Computed values

compound & space group & functional & result \\
\hline
NpTm2N4 & Pbam & DFT-r2SCAN & sizes of spin moments without 4f moments (with spin-orbit coupling, Np) 0.96 μB \\
Ba3Er2Cu2PtO10 & C2/m & DFT-r2SCAN & sizes of spin moments without 4f moments (with spin-orbit coupling, Cu) 0.61 μB \\